Simulation summary

Zn3CdS3Te (space group Cm)
functional: Stillinger-Weber (force field)
lowest optical-branch frequency at the BZ center (negative for an imaginary mode): 76.84 cm-1

Zn2Au3Ti (space group P4/mmm)
functional: PET-OMat-S (machine-learned potential)
lowest optical-branch frequency at the BZ center (negative for an imaginary mode): 48.28 cm-1